Lu<sub>2</sub>Mo<sub>3</sub>O<sub>12</sub> (lutetium molybdate) (space group Pbcn), (100) surface by r2SCAN meta-GGA (remark: on (100), next to Mo and O) => E<sub>a</sub>(H<sub>2</sub>* dissociation, r2SCAN) 1.89 eV, r2SCAN activation energy for H<sub>2</sub> dissociation from the gas phase 1.717 eV, energy of dissociatively adsorbed H<sub>2</sub> with adjacent fragments, using the r²SCAN functional 1.01 eV, H<sub>2</sub> dissociation TS energy (r2SCAN) 1.72 eV
Sc<sub>4</sub>SbTe<sub>3</sub>(100) surface (space group I4/mmm) by r2SCAN meta-GGA (remark: on (100), next to Sc) => E<sub>a</sub>(H<sub>2</sub>* dissociation, r2SCAN) 1.08 eV, r2SCAN activation energy for H<sub>2</sub> dissociation from the gas phase 0.868 eV, H<sub>2</sub> dissociation TS energy (r2SCAN) 0.87 eV
AgCuZnSiTe<sub>4</sub>(110) surface (space group I-4) by r2SCAN meta-GGA (remark: on (110), next to Cu and Zn) => E<sub>a</sub>(H<sub>2</sub>* dissociation, r2SCAN) 0.65 eV, r2SCAN activation energy for H<sub>2</sub> dissociation from the gas phase 0.495 eV, H<sub>2</sub> dissociation TS energy (r2SCAN) 0.50 eV
La2GeS (space group I41/amd), (001) surface by r2SCAN meta-GGA (remark: on (001), next to Ge and La) => E<sub>a</sub>(H<sub>2</sub>* dissociation, r2SCAN) 0.67 eV, r2SCAN activation energy for H<sub>2</sub> dissociation from the gas phase 0.536 eV, energy of dissociatively adsorbed H<sub>2</sub> with adjacent fragments, using the r²SCAN functional 0.53 eV, H<sub>2</sub> dissociation TS energy (r2SCAN) 0.54 eV
Li<sub>2</sub>Sm<sub>2</sub>Zn<sub>15</sub>(0001) surface (space group R-3m) by r2SCAN meta-GGA (remark: on the SmZn3 side of (0001), next to Sm and Zn) => E<sub>a</sub>(H<sub>2</sub>* dissociation, r2SCAN) 0.36 eV, r2SCAN activation energy for H<sub>2</sub> dissociation from the gas phase 0.17 eV, energy of dissociatively adsorbed H<sub>2</sub> with adjacent fragments, using the r²SCAN functional -0.75 eV, H<sub>2</sub> dissociation TS energy (r2SCAN) 0.17 eV
Cr<sub>2</sub>Rh<sub>2</sub>N(0001) surface (space group R-3m) by r2SCAN meta-GGA (remark: on (0001), next to Rh) => E<sub>a</sub>(H<sub>2</sub>* dissociation, r2SCAN) 0.14 eV, energy of dissociatively adsorbed H<sub>2</sub> with adjacent fragments, using the r²SCAN functional -0.93 eV, H<sub>2</sub> dissociation TS energy (r2SCAN) -0.12 eV
rhombohedral lanthanum aluminium oxide(11-20) surface by r2SCAN meta-GGA (remark: on (11−20), nearest to Al and O) => E<sub>a</sub>(H<sub>2</sub>* dissociation, r2SCAN) 0.54 eV, r2SCAN activation energy for H<sub>2</sub> dissociation from the gas phase 0.444 eV, energy of dissociatively adsorbed H<sub>2</sub> with adjacent fragments, using the r²SCAN functional -0.43 eV, H<sub>2</sub> dissociation TS energy (r2SCAN) 0.44 eV
Sr<sub>5</sub>Cu<sub>2</sub>O<sub>8</sub>(101) surface (space group I4/mmm) by r2SCAN meta-GGA (remark: on (101), nearest to Cu and O) => E<sub>a</sub>(H<sub>2</sub>* dissociation, r2SCAN) 0.80 eV, r2SCAN activation energy for H<sub>2</sub> dissociation from the gas phase 0.694 eV, H<sub>2</sub> dissociation TS energy (r2SCAN) 0.69 eV
BaCa<sub>2</sub>Al<sub>2</sub>Si<sub>2</sub>(001) surface (space group Immm) by r2SCAN meta-GGA (remark: on (001), next to Ca and Si) => E<sub>a</sub>(H<sub>2</sub>* dissociation, r2SCAN) 0.33 eV, r2SCAN activation energy for H<sub>2</sub> dissociation from the gas phase 0.262 eV, energy of dissociatively adsorbed H<sub>2</sub> with adjacent fragments, using the r²SCAN functional -0.07 eV, H<sub>2</sub> dissociation TS energy (r2SCAN) 0.26 eV
PrYMg<sub>6</sub>(01-18) surface (space group R-3m) by r2SCAN meta-GGA (remark: on (01−18), nearest to Y) => E<sub>a</sub>(H<sub>2</sub>* dissociation, r2SCAN) 0.10 eV, H<sub>2</sub> dissociation TS energy (r2SCAN) -0.15 eV
BaCa2Au4 (space group Immm), (112) surface by r2SCAN meta-GGA (remark: on (112), next to Au and Ca) => E<sub>a</sub>(H<sub>2</sub>* dissociation, r2SCAN) 0.49 eV, r2SCAN activation energy for H<sub>2</sub> dissociation from the gas phase 0.423 eV, H<sub>2</sub> dissociation TS energy (r2SCAN) 0.42 eV
HfMnGe(11-21) surface (space group P-62m) by r2SCAN meta-GGA (remark: on the HfGe side of (11−21), nearest to Hf) => E<sub>a</sub>(H<sub>2</sub>* dissociation, r2SCAN) 0.45 eV, r2SCAN activation energy for H<sub>2</sub> dissociation from the gas phase 0.086 eV, H<sub>2</sub> dissociation TS energy (r2SCAN) 0.09 eV
rock-salt zirconium(III) nitride(100) surface by r2SCAN meta-GGA (remark: on (100), next to Zr) => E<sub>a</sub>(H<sub>2</sub>* dissociation, r2SCAN) 0.57 eV, r2SCAN activation energy for H<sub>2</sub> dissociation from the gas phase 0.428 eV, H<sub>2</sub> dissociation TS energy (r2SCAN) 0.43 eV
Ti<sub>4</sub>BN<sub>2</sub>(001) surface (space group P-1) by r2SCAN meta-GGA (remark: on the Ti side of (001), next to Ti) => E<sub>a</sub>(H<sub>2</sub>* dissociation, r2SCAN) 0.14 eV, H<sub>2</sub> dissociation TS energy (r2SCAN) -0.03 eV, energy of dissociatively adsorbed H<sub>2</sub> with adjacent fragments, using the r²SCAN functional -1.66 eV
BaTa2O6 (space group P-31m), (10-11) surface by r2SCAN meta-GGA (remark: on (10−11), next to O and Ta) => E<sub>a</sub>(H<sub>2</sub>* dissociation, r2SCAN) 0.91 eV, r2SCAN activation energy for H<sub>2</sub> dissociation from the gas phase 0.798 eV, energy of dissociatively adsorbed H<sub>2</sub> with adjacent fragments, using the r²SCAN functional 0.52 eV, H<sub>2</sub> dissociation TS energy (r2SCAN) 0.80 eV
Hf<sub>3</sub>TiO<sub>8</sub>(001) surface (space group I-42m) by r2SCAN meta-GGA (remark: on the first side of (001), next to Hf and O) => E<sub>a</sub>(H<sub>2</sub>* dissociation, r2SCAN) 0.72 eV, r2SCAN activation energy for H<sub>2</sub> dissociation from the gas phase 0.633 eV, energy of dissociatively adsorbed H<sub>2</sub> with adjacent fragments, using the r²SCAN functional 0.11 eV, H<sub>2</sub> dissociation TS energy (r2SCAN) 0.63 eV